Q: What does r2SCAN+rVV10 give for defective TiO2 (structure type α-PbO2) with 1 O missing and 2 Ti substituted by B in 8 f.u. (lowest-energy config. found, stress σ = 0, s.g. P1) (remark: not checked against measurements; the α-PbO2-type cell is probably only metastable; the α-PbO2-type cell is partly reconstructed; the α-PbO2-type cell's phonons weren't tested)?
A: The average length of the bonds to titanium is 1.919 Å, the ECN of Ti is 5.2, the average length of the bonds to boron is 1.426 Å and the ECN of B is 3.4.

Task: estimate the r2SCAN+rVV10 result for anatase TiO2 with 1 Sr for Ti and 2 F for O in 16 formula units (lowest arrangement found, stress-free, space group P-4m2) (remark: not checked against measurements).
Answer: average length of the bonds to titanium 1.936 Å, d_min of Ti bonds 1.811 Å, ECN of Ti 5.8, maximum atomic displacement of Ti relative to its ideal position 0.22 Å, average length of the bonds to strontium 2.406 Å and d_min of Sr bonds 2.405 Å